DFT results

crystal	space group	case	method	calculated band-gap energy [eV]
Pd5NiSi3	I-4m2	-0.5% strain applied along the [100] axis	r2SCAN	0.00